Calculated properties

ordered Hf₀.₅Ti₀.₅O₂ (space group I4₁/amd, no. 141) by LDA -> calculated band gap 3.5 eV [measured: Hf0.5Ti0.5O2 (orthorhombic, Pbcn): optical gap 3.42 eV (nanostructure, nanocrystalline sputtered film, allowed indirect transition, optical transmission)]
Hg₂MgTe₃ (space group P3m1, no. 156), neutral Oᵢ defect, 24-atom cell, chemical potentials of the pure elements by PBEsol -> energy of formation -1.4 eV
L21 FeCo₂Si, neutral Fe_Si defect, periodic cell with 32 atoms by PBEsol -> mean outward relaxation of the nearest neighbours around the defect 0.056 Å, largest host-atom relaxation distance 0.061 Å
Al₂O₃ (space group R3̄, no. 148), (112̄0) slab, film thickness 9.7 Å by PBE -> avg. NN distance rNN 1.821 Å, slab thickness d between the centres of the outermost atoms 9.177 Å, shortest interatomic distance 1.712 Å